r²SCAN+rVV10, from the elastic constants predicts that Ba<sub>2</sub>ZnSb<sub>2</sub> in Ibam has a longitudinal elastic wave velocity of the polycrystalline aggregate of 3.39 km/s, a transverse elastic wave velocity v<sub>t</sub> of the polycrystalline material of 1.90 km/s and an elastic Debye temperature of 190 K.
PBE, from the elastic constants gives Ca2Pd2Zn in Immm a longitudinal elastic wave velocity of the polycrystalline aggregate of 4.25 km/s, a transverse elastic wave velocity v<sub>t</sub> of the polycrystalline material of 2.23 km/s and an elastic Debye temperature of 264 K.
PBE, from the elastic constants predicts that Li3Mg2Zr2B2 in P-6m2 has a longitudinal elastic wave velocity of the polycrystalline aggregate of 5.44 km/s, a transverse elastic wave velocity v<sub>t</sub> of the polycrystalline material of 3.22 km/s and an elastic Debye temperature of 357 K.
r²SCAN+rVV10, from the elastic constants predicts that RbAgBi2Se4 in R-3m has a longitudinal elastic wave velocity of the polycrystalline aggregate of 3.21 km/s, a transverse elastic wave velocity v<sub>t</sub> of the polycrystalline material of 1.54 km/s and an elastic Debye temperature of 170 K.
r²SCAN+rVV10, from the elastic constants gives RbLuMg<sub>3</sub>Se<sub>5</sub> in P6<sub>3</sub>mc a longitudinal elastic wave velocity of the polycrystalline aggregate of 4.04 km/s, a transverse elastic wave velocity v<sub>t</sub> of the polycrystalline material of 2.08 km/s and an elastic Debye temperature of 229 K.
r²SCAN+rVV10, from the elastic constants gives KBaGaTe<sub>5</sub> in I4/mcm a longitudinal elastic wave velocity of the polycrystalline aggregate of 3.03 km/s, a transverse elastic wave velocity v<sub>t</sub> of the polycrystalline material of 1.71 km/s and an elastic Debye temperature of 174 K.
r²SCAN, from the elastic constants gives C14 ZrAl<sub>2</sub> in P6<sub>3</sub>/mmc a longitudinal elastic wave velocity of the polycrystalline aggregate of 7.46 km/s, a transverse elastic wave velocity v<sub>t</sub> of the polycrystalline material of 4.66 km/s and an elastic Debye temperature of 588 K.
r²SCAN, from the elastic constants predicts that B2 PdIn has a longitudinal elastic wave velocity of the polycrystalline aggregate of 4.14 km/s, a transverse elastic wave velocity v<sub>t</sub> of the polycrystalline material of 1.82 km/s and an elastic Debye temperature of 232 K.
PBE, from the elastic constants predicts that ThCuSn in I4<sub>1</sub>md has a longitudinal elastic wave velocity of the polycrystalline aggregate of 3.99 km/s, a transverse elastic wave velocity v<sub>t</sub> of the polycrystalline material of 2.15 km/s and an elastic Debye temperature of 247 K.
r²SCAN+rVV10, from the elastic constants gives Al(OH)3 in R3c a longitudinal elastic wave velocity of the polycrystalline aggregate of 7.08 km/s, a transverse elastic wave velocity v<sub>t</sub> of the polycrystalline material of 3.46 km/s and an elastic Debye temperature of 492 K.
r²SCAN+rVV10, from the elastic constants predicts that Ag<sub>2</sub>HgSnSe<sub>4</sub> in Pc has a longitudinal elastic wave velocity of the polycrystalline aggregate of 3.13 km/s, a transverse elastic wave velocity v<sub>t</sub> of the polycrystalline material of 1.31 km/s and an elastic Debye temperature of 144 K.
r²SCAN, from the elastic constants predicts that Zr<sub>3</sub>O<sub>4</sub>S<sub>2</sub> in I4/mmm has a longitudinal elastic wave velocity of the polycrystalline aggregate of 7.65 km/s, a transverse elastic wave velocity v<sub>t</sub> of the polycrystalline material of 4.25 km/s and an elastic Debye temperature of 599 K.
r²SCAN+rVV10, from the elastic constants gives RbCdSb in P-6m2 a longitudinal elastic wave velocity of the polycrystalline aggregate of 3.11 km/s, a transverse elastic wave velocity v<sub>t</sub> of the polycrystalline material of 1.82 km/s and an elastic Debye temperature of 173 K.
r²SCAN+rVV10, from the elastic constants gives ZnBe<sub>2</sub>N<sub>2</sub> in I4/mmm a longitudinal elastic wave velocity of the polycrystalline aggregate of 7.34 km/s, a transverse elastic wave velocity v<sub>t</sub> of the polycrystalline material of 3.19 km/s and an elastic Debye temperature of 303 K.
PBEsol, from the elastic constants predicts that calcite-type AlBO<sub>3</sub> has a longitudinal elastic wave velocity of the polycrystalline aggregate of 10.62 km/s, a transverse elastic wave velocity v<sub>t</sub> of the polycrystalline material of 6.29 km/s and an elastic Debye temperature of 1028 K.
r²SCAN+U, from the elastic constants predicts that O3-NiO<sub>2</sub> has a longitudinal elastic wave velocity of the polycrystalline aggregate of 4.99 km/s, a transverse elastic wave velocity v<sub>t</sub> of the polycrystalline material of 2.95 km/s and an elastic Debye temperature of 251 K.
PBEsol, from the elastic constants predicts that Li<sub>4</sub>YbAs<sub>2</sub> in R-3m has a longitudinal elastic wave velocity of the polycrystalline aggregate of 4.36 km/s, a transverse elastic wave velocity v<sub>t</sub> of the polycrystalline material of 2.78 km/s and an elastic Debye temperature of 351 K.
r²SCAN+rVV10, from the elastic constants gives RbTlNi<sub>3</sub>S<sub>4</sub> in Fmm2 a longitudinal elastic wave velocity of the polycrystalline aggregate of 2.98 km/s, a transverse elastic wave velocity v<sub>t</sub> of the polycrystalline material of 1.55 km/s and an elastic Debye temperature of 176 K.
PBEsol, from the elastic constants gives NaPd2O4 in Pm a longitudinal elastic wave velocity of the polycrystalline aggregate of 4.49 km/s, a transverse elastic wave velocity v<sub>t</sub> of the polycrystalline material of 2.47 km/s and an elastic Debye temperature of 313 K.
r²SCAN+rVV10, from the elastic constants gives NaZnAs in P-6m2 a longitudinal elastic wave velocity of the polycrystalline aggregate of 4.11 km/s, a transverse elastic wave velocity v<sub>t</sub> of the polycrystalline material of 2.23 km/s and an elastic Debye temperature of 223 K.
PBEsol, from the elastic constants gives AcNi<sub>2</sub>Sn<sub>2</sub> in P2<sub>1</sub>/m a longitudinal elastic wave velocity of the polycrystalline aggregate of 3.86 km/s, a transverse elastic wave velocity v<sub>t</sub> of the polycrystalline material of 1.79 km/s and an elastic Debye temperature of 217 K.
r²SCAN, from the elastic constants gives Y<sub>3</sub>BiO<sub>4</sub>Br<sub>4</sub> in P4mm a longitudinal elastic wave velocity of the polycrystalline aggregate of 3.30 km/s, a transverse elastic wave velocity v<sub>t</sub> of the polycrystalline material of 2.01 km/s and an elastic Debye temperature of 205 K.
r²SCAN, from the elastic constants predicts that EuYbPCl in R-3m has a longitudinal elastic wave velocity of the polycrystalline aggregate of 3.46 km/s, a transverse elastic wave velocity v<sub>t</sub> of the polycrystalline material of 2.14 km/s and an elastic Debye temperature of 239 K.
r²SCAN+rVV10, from the elastic constants gives NaH<sub>4</sub>BO<sub>4</sub> in Pba2 a longitudinal elastic wave velocity of the polycrystalline aggregate of 5.23 km/s, a transverse elastic wave velocity v<sub>t</sub> of the polycrystalline material of 2.68 km/s and an elastic Debye temperature of 442 K.